Computed values

## second transition state in the aqueous cleavage of the Si-Si bond of SiH2(OH)-Si(GeH3)3 (a cluster model of SiGe) by water, 3 further explicit waters, in pure water, direct path with no adduct; at this point: H transfer
B3LYP-D4/C-PCM results
interatomic distance r(Si-Si) for the bond to the departing group: 4.802 angstrom
absolute value of the imaginary frequency: 750 cm^-1

## second transition state in the aqueous cleavage of the Si-Si bond of SiH(SiH3)F-SiH3 (a cluster model of silicon) by water, 3 further explicit waters, in pure water, associative path; at this point: Si-Si breaks and 2 H transfers
B3LYP-D4/C-PCM results
interatomic distance r(Si-Si) for the bond to the departing group: 3.409 angstrom
absolute value of the imaginary frequency: 292 cm^-1

## the intermediate in the aqueous oxidation of the Si-Si bond of SiHF2-SiH3 (a cluster model of silicon) by H2O2, 3 further explicit waters, etchant at 1 mol/L, multistep oxidation; at this point: adduct
B3LYP-D4/C-PCM results
interatomic distance r(Si-Si) for the bond to the departing group: 2.365 angstrom
length of the new Si-O bond: 1.838 angstrom
∠(new ligand–central atom–leaving group): 87 degrees

## gaseous Si(SiH3)F2⁺, singlet, cation of: difluoro(silyl)silicon
ωB97X-D3(BJ) results
separation between the silicon atoms: 2.379 angstrom
centre-to-ligand Si–F distance: 1.548 angstrom
F-Si-F angle (at the central atom): 112 degrees
F-Si-Si angle (at the central atom): 124 degrees

## first transition state in the aqueous cleavage of the Si-Si bond of Si(OH)3-SiH2BH3⁻ (a cluster model of boron-doped silicon) by HF, 3 further explicit waters, etchant at 1 mol/L, associative path; at this point: Si-F forms
B3LYP-D4/C-PCM results
interatomic distance r(Si-Si) for the bond to the departing group: 2.338 angstrom
absolute value of the imaginary frequency: 163 cm^-1
bond-forming Si–F distance: 2.378 angstrom
angle between the forming bond and the leaving-group bond: 85 degrees

## transition state for the gas-phase addition reaction WO₂Cl₂ + Si₂H₆ → W(SiH₃O)₂Cl₂, reaction path with spin multiplicity 1
ωB97X-D3(BJ) results
remark: spin-contaminated
length of the Si-Si bond being cleaved: 2.58 angstrom
breaking Si···Si Mayer bond order: 0.63
Si-O distance (shorter forming bond): 1.98 Å
Si-O Mayer bond order (shorter forming bond): 0.55
Si-O distance (longer forming bond): 2.00 Å
Si-O Mayer bond order (longer forming bond): 0.53

## second transition state in the aqueous cleavage of the Si-Si bond of Si(SiH3)(PH2)(OH)-SiH3 (a cluster model of silicon with phosphorus) by water, 3 further explicit waters, in pure water, associative path; at this point: Si-Si breaks and 2 H transfers
B3LYP-D4/C-PCM results
interatomic distance r(Si-Si) for the bond to the departing group: 3.390 angstrom
absolute value of the imaginary frequency: 66 cm^-1

## first transition state in the aqueous oxidation of the Si-Si bond of Si(OH)2-Si on an edge of a ten-atom cage cut from silicon and capped with H, as on a (100) face (a cluster model of silicon) by HO2⁻, 3 further explicit waters, etchant at 1 mol/L, multistep oxidation; at this point: Si-O forms
B3LYP-D4/C-PCM results
interatomic distance r(Si-Si) for the bond to the departing group: 2.392 angstrom
absolute value of the imaginary frequency: 152 cm^-1
bond-forming Si–O distance: 2.376 angstrom
angle between the forming bond and the leaving-group bond: 176 degrees

## third transition state in the aqueous oxidation of the Si-Si bond of SiF-Si across the dimer of a nine-atom cage cut from Si(100) and capped with H (a cluster model of silicon) by HO2⁻, 3 further explicit waters, etchant at 1 mol/L, multistep oxidation; at this point: Si-O forms, O-O breaks and 2 H transfers
B3LYP-D4/C-PCM results
interatomic distance r(Si-Si) for the bond to the departing group: 4.083 angstrom
absolute value of the imaginary frequency: 464 cm^-1

## Si(OCH₃)₄ + SiH₄ → CH₃OSi(OCH₃)(SiH₃)OCH₃ + CH₃OH (silylation, gas phase)
ωB97X-D3(BJ) results
Si-Si distance (new bond in the first product): 2.33 Å
Si-Si Mayer bond order (new bond in the first product): 0.94
Hirshfeld partial charge on Si at the reaction center of the first product: 0.42 e
newly formed H–O bond distance in product 2: 0.96 angstrom
Mayer bond order of the new H-O bond in the second product: 0.98

## gas-phase reaction Ru(TMM)(CO)₂ + Si₂H₆ → Ru(SiH₃)₂(TMM)(CO)₂, tmm: trimethylenemethane
ωB97X-D3(BJ) results
remark: the bond is only partly broken in the product
interatomic distance across the former Si–Si bond in the product: 2.75 angstrom
Mayer bond order between the formerly bonded Si atoms in the product: 0.32
new Ru–Si bond length in the product: 2.44 angstrom
net atomic charge of Ru in the product from Hirshfeld population analysis: 0.26 e

## gaseous Si(SiH3)3, name: tris(silyl)silicon
ωB97X-D3(BJ) results
Si-Si distance (center to ligand): 2.310 Å
Si-Si-Si angle (at the central atom): 115 degrees

## first intermediate in the aqueous cleavage of the Si-Si bond of Si(OH)F-Si on an edge of a ten-atom cage cut from silicon and capped with H, as on a (100) face (a cluster model of silicon) by HF, 3 further explicit waters, etchant at 1 mol/L, associative path; at this point: adduct
B3LYP-D4/C-PCM results
interatomic distance r(Si-Si) for the bond to the departing group: 2.359 angstrom

## second transition state in the aqueous oxidation of the Si-Si bond of SiH2(SiH3)-SiH3 (a cluster model of silicon) by H2O2 with F⁻, 3 further explicit waters, etchant at 1 mol/L, its parts already together, multistep oxidation; at this point: Si-O forms, Si-Si breaks, O-O breaks and 4 H transfers
B3LYP-D4/C-PCM results
interatomic distance r(Si-Si) for the bond to the departing group: 2.463 angstrom
absolute value of the imaginary frequency: 526 cm^-1
bond-forming Si–O distance: 2.552 angstrom
angle between the forming bond and the leaving-group bond: 42 degrees

## first intermediate in the aqueous oxidation of the Si-Si bond of SiHF2-SiH3 (a cluster model of silicon) by HO2⁻, 3 further explicit waters, etchant at 1 mol/L, multistep oxidation; at this point: adduct
B3LYP-D4/C-PCM results
interatomic distance r(Si-Si) for the bond to the departing group: 2.347 angstrom
length of the new Si-O bond: 1.998 angstrom
∠(new ligand–central atom–leaving group): 90 degrees

## gas-phase oxidative addition Rh(C2H4)(acac) + Si2H6 → Rh(C2H4)(SiH3)2(acac), acac: acetylacetonate
ωB97X-D3(BJ) results
remark: the bond is only partly broken in the product
interatomic distance across the former Si–Si bond in the product: 2.73 angstrom
Mayer bond order between the formerly bonded Si atoms in the product: 0.29
Rh-Si distance (shorter new bond in the product): 2.29 Å
Rh-Si Mayer bond order (shorter new bond in the product): 0.88
Rh-Si distance (longer new bond in the product): 2.30 Å
Rh-Si Mayer bond order (longer new bond in the product): 0.87

## second transition state in the aqueous oxidation of the Si-Si bond of SiF-Si under the dimer of a nine-atom cage cut from Si(100) and capped with H (a cluster model of silicon) by HO2⁻, 3 further explicit waters, etchant at 1 mol/L, multistep oxidation; at this point: Si-O forms, Si-Si breaks and O-O breaks
B3LYP-D4/C-PCM results
interatomic distance r(Si-Si) for the bond to the departing group: 2.503 angstrom
absolute value of the imaginary frequency: 390 cm^-1

## second transition state in the aqueous cleavage of the Si-Si bond of Si(SiH3)(OH)2-SiH3 (a cluster model of silicon) by HF with acetic acid, 3 further explicit waters, etchant at 1 mol/L, its parts already together, associative path; at this point: Si-Si breaks and 2 H transfers
B3LYP-D4/C-PCM results
interatomic distance r(Si-Si) for the bond to the departing group: 3.232 angstrom
absolute value of the imaginary frequency: 81 cm^-1

## first transition state in the aqueous cleavage of the Si-Si bond of SiHF2-SiH3 (a cluster model of silicon) by HF, 3 further explicit waters, etchant at 1 mol/L, associative path; at this point: Si-F forms and 2 H transfers
B3LYP-D4/C-PCM results
interatomic distance r(Si-Si) for the bond to the departing group: 2.343 angstrom
absolute value of the imaginary frequency: 77 cm^-1
bond-forming Si–F distance: 2.497 angstrom
angle between the forming bond and the leaving-group bond: 76 degrees

## third transition state in the aqueous cleavage of the Si-Si bond of SiH(SiH3)2-SiH3 (a cluster model of silicon) by water (helped by F⁻), 3 further explicit waters, etchant at 1 mol/L, associative path; at this point: 3 H transfers
B3LYP-D4/C-PCM results
interatomic distance r(Si-Si) for the bond to the departing group: 3.997 angstrom
absolute value of the imaginary frequency: 969 cm^-1

## first transition state in the aqueous cleavage of the Si-Si bond of Si(OSiH3)(SiH3)(OH)-SiH3 (a cluster model of silicon with oxygen) by F⁻, 3 further explicit waters, etchant at 1 mol/L, associative path; at this point: Si-F forms
B3LYP-D4/C-PCM results
interatomic distance r(Si-Si) for the bond to the departing group: 2.350 angstrom
absolute value of the imaginary frequency: 84 cm^-1
bond-forming Si–F distance: 2.618 angstrom
angle between the forming bond and the leaving-group bond: 76 degrees

## first intermediate in the aqueous cleavage of the Si-Si bond of Si(OH)3-SiH3 (a cluster model of silicon) by HO2⁻ (keeping its O-O bond), 3 further explicit waters, etchant at 1 mol/L, associative path; at this point: adduct
B3LYP-D4/C-PCM results
interatomic distance r(Si-Si) for the bond to the departing group: 2.375 angstrom

## intermediate of the gas-phase oxidative addition CoCp(CO) + Si2H6 → Co(SiH3)2Cp(CO), triplet PES, product bonds already made and reactant bonds still in place
ωB97X-D3(BJ) results
Si–Si distance (breaking bond): 2.31 angstrom
Mayer bond index of the scissile Si–Si bond: 0.91
d(Co–Si) for the bond formed by the reaction: 2.63 angstrom
MBO(Co–Si) for the bond formed during the reaction: 0.26

## second transition state in the aqueous cleavage of the Si-Si bond of Si(OSiH3)(SiH3)(OH)-SiH3 (a cluster model of silicon with oxygen) by OH⁻, 3 further explicit waters, etchant at 1 mol/L, associative path; at this point: Si-Si breaks
B3LYP-D4/C-PCM results
interatomic distance r(Si-Si) for the bond to the departing group: 3.069 angstrom
absolute value of the imaginary frequency: 76 cm^-1